Calculated properties

hcp Ru(10-10) surface (space group #194), 7.1 Å film; PW91; average DOS within approximately ±0.2 eV of the Fermi level: 1.428 states/eV per atom
B27 TiSi(001) surface, 5.0 Å film; DFT-PBE; average DOS within approximately ±0.2 eV of the Fermi level: 1.217 states/eV per atom
Ru2Rh (space group #63); DFT-PBE; average DOS within approximately ±0.2 eV of the Fermi level: 0.830 states/eV per atom
B2 MgSc(110) surface, 7.6 Å film; DFT-PBEsol; average DOS within approximately ±0.2 eV of the Fermi level: 1.542 states/eV per atom
3R-Nb2CS2, freestanding sheet, 2 layers; DFT (LDA); average DOS within approximately ±0.2 eV of the Fermi level: 0.324 states/eV per atom
L21 NbRu2Al(110) surface, 8.6 Å film; DFT-r2SCAN; average DOS within approximately ±0.2 eV of the Fermi level: 0.491 states/eV per atom
L10 NiFe(101) surface (space group #123), 6.2 Å film; DFT-PBE; average DOS within approximately ±0.2 eV of the Fermi level: 0.916 states/eV per atom; near-EF spin polarization: -66.17 %; maximum atom-resolved spin moment: 2.784 μB
Mo(001) surface (space group #229), 12.6 Å film; DFT-PBEsol; average DOS within approximately ±0.2 eV of the Fermi level: 0.865 states/eV per atom